[r2SCAN meta-GGA] La5Al2Sn2 (#64): Al–Al nearest-neighbor distance = 2.66 angstrom, NN La–Sn separation = 3.28 angstrom
[r2SCAN meta-GGA] Ca3YGa4 (#123): NN Y–Ga separation = 3.09 angstrom, NN Ca–Ga separation = 3.14 angstrom
[r2SCAN meta-GGA] Cu6GeMoS8 (#216): NN Ge–S separation = 2.25 angstrom, NN Mo–S separation = 2.25 angstrom, NN Cu–S separation = 2.28 angstrom
[r2SCAN meta-GGA] Sc4Ni2RhCu (#166): NN Sc–Ni separation = 2.74 angstrom, NN Sc–Cu separation = 2.76 angstrom, NN Sc–Rh separation = 2.76 angstrom
[r2SCAN meta-GGA] TiNbCAs (P-6m2): NN Ti–C separation = 2.18 angstrom, NN Nb–C separation = 2.24 angstrom, NN Ti–As separation = 2.60 angstrom, NN Nb–As separation = 2.65 angstrom
[r2SCAN meta-GGA] Ba3Ni2P4 (#12): P–P nearest-neighbor distance = 2.22 angstrom, NN Ni–P separation = 2.28 angstrom, NN Ba–P separation = 3.14 angstrom
[r2SCAN meta-GGA] CaAs2O6 (P63/mcm): NN As–O separation = 1.83 angstrom, NN Ca–O separation = 2.38 angstrom
[r2SCAN+rVV10] RbLiHg2Br6 (P1): NN Li–Br separation = 2.56 angstrom, NN Hg–Br separation = 2.58 angstrom, NN Rb–Br separation = 3.38 angstrom
[r2SCAN+U+rVV10] AgFe2Br8 (#12): NN Fe–Br separation = 2.30 angstrom, NN Ag–Br separation = 2.60 angstrom
[r2SCAN meta-GGA] Ti9Ta4Al11 (#65): NN Ti–Ta separation = 2.71 angstrom, Al–Al nearest-neighbor distance = 2.76 angstrom, Ti–Ti nearest-neighbor distance = 2.79 angstrom
[r2SCAN+rVV10] Ba8Bi3SbBr4 (R-3m): NN Ba–Sb separation = 3.42 angstrom, NN Ba–Bi separation = 3.44 angstrom, NN Ba–Br separation = 3.52 angstrom
[r2SCAN meta-GGA] CsGd(SeO4)2 (P-3): NN Se–O separation = 1.62 angstrom, NN Gd–O separation = 2.28 angstrom, NN Cs–O separation = 3.29 angstrom
[r2SCAN+rVV10] In3SnS6 (#11): NN In–S separation = 2.50 angstrom, NN Sn–S separation = 2.63 angstrom
[r2SCAN meta-GGA] FeNiRhGa (#216): NN Fe–Ni separation = 2.54 angstrom, NN Ni–Ga separation = 2.54 angstrom, NN Rh–Ga separation = 2.54 angstrom
[r2SCAN meta-GGA] Zr3MnGa3 (C2/m): NN Mn–Ga separation = 2.43 angstrom, Ga–Ga nearest-neighbor distance = 2.46 angstrom, NN Zr–Ga separation = 2.80 angstrom
[r2SCAN+U] CaMoF5 (#14): NN Mo–F separation = 2.02 angstrom, NN Ca–F separation = 2.20 angstrom
[r2SCAN+rVV10] GdFe(CN)6·4H2O (Cmcm): NN O–H separation = 0.97 angstrom, NN C–N separation = 1.16 angstrom, NN Fe–C separation = 1.89 angstrom, NN Gd–O separation = 2.36 angstrom
[r2SCAN+U] Mn3Cr3W2O16 (#1): NN W–O separation = 1.84 angstrom, NN Mn–O separation = 1.86 angstrom, NN Cr–O separation = 1.94 angstrom
[r2SCAN meta-GGA] Ca2NiSn6 (#38): NN Ni–Sn separation = 2.48 angstrom, Sn–Sn nearest-neighbor distance = 2.85 angstrom, NN Ca–Sn separation = 3.28 angstrom
[r2SCAN meta-GGA] Ti4CuAg (#123): NN Ti–Cu separation = 2.69 angstrom, Ti–Ti nearest-neighbor distance = 2.80 angstrom, NN Ti–Ag separation = 2.91 angstrom
[r2SCAN+rVV10] Cs3Tl2I2Br5 (#139): NN Tl–Br separation = 2.87 angstrom, NN Tl–I separation = 3.10 angstrom, NN Cs–Br separation = 3.78 angstrom
[r2SCAN+U] TaWO5 (#15): NN W–O separation = 1.87 angstrom, NN Ta–O separation = 1.94 angstrom
[r2SCAN meta-GGA] Hf2RuAl3 (#166): NN Ru–Al separation = 2.60 angstrom, NN Hf–Al separation = 3.01 angstrom
[r2SCAN meta-GGA] La3NiWO6S3 (P63/m): NN W–O separation = 1.93 angstrom, NN Ni–S separation = 2.33 angstrom, NN La–O separation = 2.45 angstrom